Calculated properties

titanium trialuminide in I4/mmm, one extra Ti atom, having taken the site of one Al, which it pushed off, D022 structure / PBEsol + defect scattering theory (remark: not checked against measurements; a host atom left its site as it relaxed) / direction-averaged residual resistivity per atomic percent in the dilute limit: 34.5 μΩ cm per at.%
In-Ga-Zn oxide (amorphous, 1:3:2 metal atomic ratio), In atom (neighbours O at 2.12, 2.13, 2.14, 2.22, 2.26 and 2.27 Å; nearest metal Zn at 2.98 Å; 3.53 Å from the defect) at an O vacancy (charge +2; the missing O was bonded to 2 Ga; nearest metals Ga at 1.6 Å, Ga at 2.7 Å, Zn at 2.8 Å, Ga at 3.1 Å and In at 3.5 Å) / LAK on r2SCAN geometries (remark: such values missed their lab check, which had only other elements; a learned potential made the glass; includes a lasting rearrangement of the glass) / ¹¹⁵In NMR quadrupolar coupling parameter C_Q: 140 MHz / asymmetry η_Q of the quadrupole coupling tensor: 0.70